Computed values

Calculations on tetragonal AlLaMgPd2(100) surface [P4/nmm] (8.5 Å thick film) with HISS yield a near-Fermi-level density of states (DOS, window half-width ≈ 0.2 eV) of 0.493 states/eV per atom. Calculations on the (001) surface plane of wilkmanite (Ni3Se4) [C2/m] (5.3 Å thick film) with PBEsol yield a near-Fermi-level density of states (DOS, window half-width ≈ 0.2 eV) of 0.822 states/eV per atom. With OFR2, we obtain for tetragonal LaPd2Sc [P4/mmm] a near-Fermi-level density of states (DOS, window half-width ≈ 0.2 eV) of 0.917 states/eV per atom and an average Fermi velocity of 4.179 10⁵ m/s. Calculations on hexagonal Ag3Pd [P6_3/mmc] with r²SCAN+D3(BJ) yield a near-Fermi-level density of states (DOS, window half-width ≈ 0.2 eV) of 0.269 states/eV per atom. With HSE06, we obtain for orthorhombic CoITe [Pmmn] a near-Fermi-level density of states (DOS, window half-width ≈ 0.2 eV) of 0.207 states/eV per atom. With PBEsol, we obtain for tetragonal Co4GaMn3 [I4/mmm] a near-Fermi-level density of states (DOS, window half-width ≈ 0.2 eV) of 0.604 states/eV per atom, a degree of spin polarisation around EF of 96.25 %, an arithmetic mean of the Voigt and Reuss shear moduli of 113.1 GPa, a polycrystalline Young's modulus (Hill) of 291.0 GPa, an elastic stiffness coefficient c11 of 411.7 GPa and an elastic stiffness coefficient c12 of 92.33 GPa. Calculations on W2RuNi2Si4 [P3m1] with PBEsol yield a near-Fermi-level density of states (DOS, window half-width ≈ 0.2 eV) of 0.423 states/eV per atom, an arithmetic mean of the Voigt and Reuss shear moduli of 70.56 GPa, a polycrystalline Young's modulus (Hill) of 189.1 GPa, an elastic stiffness coefficient c11 of 292.4 GPa, an elastic stiffness coefficient c12 of 155.7 GPa and an elastic stiffness coefficient c13 of 145.6 GPa. Calculations on the (100) surface of Ti2VGe2 [P4/mbm] (9.8 Å film) with PBEsol yield a near-Fermi-level density of states (DOS, window half-width ≈ 0.2 eV) of 0.816 states/eV per atom, a degree of spin polarisation around EF of -13.87 % and a maximum local spin moment of 1.123 μ_B. Calculations on a film with its surfaces parallel to the (101) planes of AlTa2 (~10 Å thick, outermost Al replaced by Ga) with PBEsol yield a near-Fermi-level density of states (DOS, window half-width ≈ 0.2 eV) of 0.819 states/eV per atom. With PBEsol, we obtain for hexagonal AsC2Hf4Se(11-20) surface [P-6m2] (8.5 Å thick film) a near-Fermi-level density of states (DOS, window half-width ≈ 0.2 eV) of 0.465 states/eV per atom. Calculations on orthorhombic BaIn4Zn(110) surface [Cmcm] (13.5 Å thick film) with r²SCAN yield a near-Fermi-level density of states (DOS, window half-width ≈ 0.2 eV) of 0.369 states/eV per atom. With HSEsol, we obtain for a film with its surfaces parallel to the (101) planes of Pd4Si (~9 Å thick) a near-Fermi-level density of states (DOS, window half-width ≈ 0.2 eV) of 0.294 states/eV per atom. Calculations on orthorhombic Ag4CuIn(010) surface [Amm2] (8.8 Å thick film) with HSE06 (remark: doubtful) yield a near-Fermi-level density of states (DOS, window half-width ≈ 0.2 eV) of 0.323 states/eV per atom. With HISS, we obtain for orthorhombic Pt6Zn5Zr(010) surface [Cmmm] (6.0 Å thick film) a near-Fermi-level density of states (DOS, window half-width ≈ 0.2 eV) of 0.444 states/eV per atom. Calculations on the (001) surface of β-LiSn [I41/amd] (17.1 Å film) with r²SCAN yield a near-Fermi-level density of states (DOS, window half-width ≈ 0.2 eV) of 0.368 states/eV per atom. With rev-vdW-DF2, we obtain for orthorhombic HfSb2(010) surface [Pnnm] (18.7 Å thick film) a near-Fermi-level density of states (DOS, window half-width ≈ 0.2 eV) of 0.511 states/eV per atom. Calculations on orthorhombic EuFeO3(100) surface [Pnma] (8.0 Å thick film) with HSE06 (remark: not the ground state; doubtful: the run may have ended in a false, metastable or unconverged electronic or spin state) yield a near-Fermi-level density of states (DOS, window half-width ≈ 0.2 eV) of 0.337 states/eV per atom and a degree of spin polarisation around EF of 100 %. With mBEEF, we obtain for tetragonal La2Sb [P4/nmm] a near-Fermi-level density of states (DOS, window half-width ≈ 0.2 eV) of 1.028 states/eV per atom. With LDA, we obtain for Cs2TaI6 [Fm-3m] a near-Fermi-level density of states (DOS, window half-width ≈ 0.2 eV) of 1.023 states/eV per atom. Calculations on FeRh2Sn [I4/mmm] with HSE03 yield a near-Fermi-level density of states (DOS, window half-width ≈ 0.2 eV) of 0.230 states/eV per atom, a degree of spin polarisation around EF of -7.42 % and a maximum local spin moment of 3.608 μ_B. With PBEsol, we obtain for the (11-20) surface of Ti6NO2 [P-31m] (7.7 Å film) a near-Fermi-level density of states (DOS, window half-width ≈ 0.2 eV) of 1.330 states/eV per atom. Calculations on tetragonal InRh4Sn6(001) surface [I-42m] (14.5 Å thick film) with r²SCAN (remark: doubtful) yield a near-Fermi-level density of states (DOS, window half-width ≈ 0.2 eV) of 0.357 states/eV per atom. Calculations on tetragonal PtSi2V2 [P4/mbm] with r²SCAN yield a near-Fermi-level density of states (DOS, window half-width ≈ 0.2 eV) of 0.791 states/eV per atom. With r²SCAN, we obtain for hexagonal Ni3Sc2Zn(10-10) surface [P6_3/mmc] (12.9 Å thick film) a near-Fermi-level density of states (DOS, window half-width ≈ 0.2 eV) of 0.674 states/eV per atom.